r²SCAN gives the Hf-V-Al compound HfV$_2$Al$_4$ in I4/mmm, #139 a transport spin polarization (negative if minority spins dominate) of 0.00 %, a lowest plasma frequency ω$_p$ along any direction of 1.42 eV, an ω$_p$ (maximum over directions) of 2.16 eV, a ρ$_{0λ}$ of 43.7 10⁻¹⁶ Ω m², a ρλ along the best axis of 34.9 10⁻¹⁶ Ω m² and a ρλ figure of merit along the least favorable axis of 88.4 10⁻¹⁶ Ω m².
r²SCAN predicts that MnAl$_2$Si (manganese aluminum silicide) in P6$_3$/mmc, #194 has a transport spin polarization (negative if minority spins dominate) of 0.00 %, a lowest plasma frequency ω$_p$ along any direction of 1.91 eV, an ω$_p$ (maximum over directions) of 3.52 eV, a ρ$_{0λ}$ of 21.7 10⁻¹⁶ Ω m², a ρλ along the best axis of 17.0 10⁻¹⁶ Ω m² and a ρλ figure of merit along the least favorable axis of 48.7 10⁻¹⁶ Ω m².
r²SCAN gives the Mn-Fe-Al compound Mn$_2$Fe$_3$Al$_4$ in P$\bar{3}$m1, #164 a transport spin polarization (negative if minority spins dominate) of 79 %, a lowest plasma frequency ω$_p$ along any direction of 5.14 eV, an ω$_p$ (maximum over directions) of 5.19 eV, a ρ$_{0λ}$ of 12.2 10⁻¹⁶ Ω m², a ρλ along the best axis of 11.4 10⁻¹⁶ Ω m² and a ρλ figure of merit along the least favorable axis of 12.6 10⁻¹⁶ Ω m².
r²SCAN predicts that the Co-Ir compound CoIr in P$\bar{6}$m2, #187 has a transport spin polarization (negative if minority spins dominate) of 17 %, a lowest plasma frequency ω$_p$ along any direction of 5.24 eV, an ω$_p$ (maximum over directions) of 6.75 eV, a ρ$_{0λ}$ of 7.3 10⁻¹⁶ Ω m², a ρλ along the best axis of 7.3 10⁻¹⁶ Ω m² and a ρλ figure of merit along the least favorable axis of 7.3 10⁻¹⁶ Ω m².
r²SCAN gives CaNi$_2$Si$_2$ (calcium nickel silicide) in I4/mmm, #139 a transport spin polarization (negative if minority spins dominate) of 0.00 %, a lowest plasma frequency ω$_p$ along any direction of 5.42 eV, an ω$_p$ (maximum over directions) of 5.48 eV, a ρ$_{0λ}$ of 9.6 10⁻¹⁶ Ω m², a ρλ along the best axis of 8.9 10⁻¹⁶ Ω m² and a ρλ figure of merit along the least favorable axis of 11.4 10⁻¹⁶ Ω m².
r²SCAN gives Co$_4$Ga$_3$Ge (cobalt gallium germanide) in Im$\bar{3}$m, #229 a transport spin polarization (negative if minority spins dominate) of 0.00 %, a lowest plasma frequency ω$_p$ along any direction of 4.49 eV, an ω$_p$ (maximum over directions) of 4.49 eV, a ρ$_{0λ}$ of 15.3 10⁻¹⁶ Ω m², a ρλ along the best axis of 15.3 10⁻¹⁶ Ω m² and a ρλ figure of merit along the least favorable axis of 15.3 10⁻¹⁶ Ω m².
r²SCAN predicts that TbNi2In in No. 51 has a transport spin polarization (negative if minority spins dominate) of 0.00 %, a lowest plasma frequency ω$_p$ along any direction of 3.53 eV, an ω$_p$ (maximum over directions) of 4.29 eV, a ρ$_{0λ}$ of 14.5 10⁻¹⁶ Ω m², a ρλ along the best axis of 12.2 10⁻¹⁶ Ω m² and a ρλ figure of merit along the least favorable axis of 19.4 10⁻¹⁶ Ω m².